Calculated properties

According to r2SCAN, rhombohedral C4 O1 Sc8 (space group R-3m, #166) has a number of electrons in occupied 3d states per Sc atom of 1.7, an E_F-referenced center of mass of the occupied Sc 3d partial DOS of -1.96 eV, a number of electrons in occupied 2p states per C atom of 3.5, an E_F-referenced center of mass of the occupied C 2p partial DOS of -2.07 eV, a number of electrons in occupied 2p states per O atom of 5.0 and an E_F-referenced center of mass of the occupied O 2p partial DOS of -5.19 eV.

According to r2SCAN+rVV10, monoclinic Cl8 K2 Po1 (space group C2/m, #12) has a number of electrons in occupied 3p states per K atom of 6.0, a potassium 3p band centre (filled states only, valence band top at zero) of -11.53 eV, a number of electrons in occupied 6p states per Po atom of 2.4, a number of electrons in occupied 3p states per Cl atom of 5.4 and a chlorine 3p band centre (filled states only, valence band top at zero) of -1.47 eV.